Calculated properties

| Formula | Space group | System | Theory | Result |
|---|---|---|---|---|
| orthorhombic SiSe2 | - | inner-shell 2p electrons of Si atoms, reference: silicon, in space group 227 | r²SCAN | core-level binding energy referenced to the VBM 100.54 eV; core-level binding energy shift 1.75 eV; initial-state contribution to the core-level shift 1.17 eV; final-state relaxation component of ΔBE 0.58 eV |
| orthorhombic PdS2 | - | inner-shell 2p electrons of S atoms, reference: 2H-TaS2, in space group 194 | r²SCAN | core-level binding energy referenced to the VBM 163.12 eV; core-level binding energy shift 2.31 eV; initial-state contribution to the core-level shift 2.19 eV; final-state relaxation component of ΔBE 0.11 eV |
| rhombohedral CrF3 | R-3c, no. 167 | inner-shell 2p3/2 electrons of Cr atoms | HSE | core-level binding energy referenced to the VBM 574.38 eV |
| pyrite-type GeN2 | - | inner-shell 1s electrons of N atoms, reference: TiN, in space group 225 | r²SCAN | core-level binding energy referenced to the VBM 398.15 eV; core-level binding energy shift 0.98 eV; initial-state contribution to the core-level shift 0.09 eV; final-state relaxation component of ΔBE 0.89 eV |
| Cu2CdSnTe4 | I-42m | Cu 2p core level, reference: copper, in space group 225 | r²SCAN | core-level binding energy referenced to the VBM 932.63 eV; core-level binding energy shift -0.07 eV; initial-state contribution to the core-level shift -0.88 eV; final-state relaxation component of ΔBE 0.81 eV |
| β-Ba2TiO4 | - | inner-shell 1s electrons of O atoms | HSE | core-level binding energy referenced to the VBM 526.02 eV |
| orthorhombic Mg3MoN4 | Pmn21, no. 31 | inner-shell 1s electrons of N atoms, reference: TiN, in space group 225 | r²SCAN | core-level binding energy referenced to the VBM 394.57 eV; core-level binding energy shift -2.60 eV; initial-state contribution to the core-level shift -3.41 eV; final-state relaxation component of ΔBE 0.81 eV |
| cubic Zn4Se3S | P-43m, no. 215 | inner-shell 3d5/2 electrons of Se atoms | HSE | core-level binding energy referenced to the VBM 52.50 eV |
| rhombohedral BiFeO3 | R3c, no. 161 | inner-shell 1s electrons of O atoms, reference: IrO2, in space group 136 | r²SCAN | core-level binding energy referenced to the VBM 528.14 eV; core-level binding energy shift -1.86 eV; initial-state contribution to the core-level shift -2.46 eV; final-state relaxation component of ΔBE 0.60 eV |
| trigonal GeSi3O8 | P3221, no. 154 | inner-shell 1s electrons of O atoms, reference: IrO2, in space group 136 | r²SCAN | core-level binding energy referenced to the VBM 529.28 eV; core-level binding energy shift -0.72 eV; initial-state contribution to the core-level shift -3.87 eV; final-state relaxation component of ΔBE 3.16 eV |
| orthorhombic La3AlS6 | Cmc21, no. 36 | inner-shell 2p electrons of Al atoms, reference: aluminium, in space group 225 | r²SCAN | core-level binding energy referenced to the VBM 72.81 eV; core-level binding energy shift 0.11 eV; initial-state contribution to the core-level shift -1.09 eV; final-state relaxation component of ΔBE 1.20 eV |
| alpha-Mg2C3 | - | inner-shell 2p electrons of Mg atoms, reference: magnesium, in space group 194 | r²SCAN | core-level binding energy referenced to the VBM 49.68 eV; core-level binding energy shift 0.18 eV; initial-state contribution to the core-level shift -1.22 eV; final-state relaxation component of ΔBE 1.41 eV |
| rock-salt ScN | - | inner-shell 1s electrons of N atoms, reference: TiN, in space group 225 | r²SCAN | core-level binding energy referenced to the VBM 395.03 eV; core-level binding energy shift -2.14 eV; initial-state contribution to the core-level shift -2.54 eV; final-state relaxation component of ΔBE 0.40 eV |
| tetragonal CaWO4 | I41/a, no. 88 | inner-shell 4f electrons of W atoms, reference: tungsten, in space group 229 | r²SCAN | core-level binding energy referenced to the VBM 32.60 eV; core-level binding energy shift 1.20 eV; initial-state contribution to the core-level shift -0.78 eV; final-state relaxation component of ΔBE 1.98 eV |
| dehydroxylated pyrophyllite (Al2Si4O11) | P-1, no. 2 | inner-shell 2p electrons of Si atoms, reference: silicon, in space group 227 | r²SCAN | core-level binding energy referenced to the VBM 101.34 eV; core-level binding energy shift 2.55 eV; initial-state contribution to the core-level shift -0.17 eV; final-state relaxation component of ΔBE 2.72 eV |
| monoclinic Sb2AsS2 | C2/m, no. 12 | inner-shell 2p3/2 electrons of S atoms | HSE | core-level binding energy referenced to the VBM 161.07 eV |